| compound | symmetry | case | theory | remark | result |
|---|---|---|---|---|---|
| gaseous IrCl3 | - | name: iridium trichloride | binary-encounter-Bethe (BEB) theory on G0W0 levels//ωB97X-D3(BJ) | not checked against measurements | σ_ion (total, electron impact, 10 eV) 0.0234 Å²; σ_ion (total, electron impact, 12 eV) 0.590 Å²; σ_ion (total, electron impact, 15 eV) 2.59 Å²; σ_ion (total, electron impact, 20 eV) 6.59 Å²; σ_ion (total, electron impact, 30 eV) 11.7 Å²; σ_ion (total, electron impact, 50 eV) 15.6 Å² |
| MoN (molybdenum mononitride) | #62 | oxygen interstitial (O_{i}), O kicks out one N and occupies its site, O2 partial pressure of 1 bar, neglecting compound formation | r2SCAN meta-GGA | not checked against measurements; the defect's cell may have distorted, which slightly raises its energy; the lowest interstitial has a host atom off its site, which may take a high barrier to reach; in the undisturbed crystal it would dissolve less, bind to vacancies much more strongly and perhaps move faster | common logarithm of the equilibrium O-to-host atom ratio in solid solution at 100 °C -16.0; common logarithm of the equilibrium O-to-host atom ratio in solid solution at 400 °C -10.8; common logarithm of the equilibrium O-to-host atom ratio in solid solution at 800 °C -8.4 |
| In–As bond cleavage in In(OH)2(H2O)-AsH2 (a cluster model of InAs) by HF in aqueous solution | - | 4 additional explicit waters, etchant concentration 1 mol/L, via initial coordination of the entering group to the metal | B3LYP-D4/C-PCM | this method missed its lab check; the metal has fewer neighbors than in many solids, so may react far more easily than its film; the metal may hold too few waters; ωB97M-V's barriers on metals are below measured ones | Gibbs free energy increase at 25 °C between the two points that define the ωB97M-V barrier 106.4 kJ mol⁻¹ |
| α-SiO2(0001) (quartz) bearing 9.7 geminal Si-OH groups per nm² | - | ordered monolayer of the aminosilane C22H49NSi (O-H* + R-SiMe2(NMe2) → O-SiMe2R* + HNMe2, R = octadecyl) | BEEF-vdW on rev-vdW-DF2 geometries | not checked against measurements; a small difference, which magnifies errors | ΔE per added molecule (2.44 → 3.25 molecules/nm², ΔE < 0 favorable) 0.4 eV |